Simulation summary

Q: What does r2SCAN+rVV10 give for KLiNp2Se4 in Cmcm?
A: The nearest neighbours (Li–Se) is 2.49 Å, the nearest neighbours (Np–Se) is 2.92 Å and the nearest neighbours (K–Se) is 3.29 Å.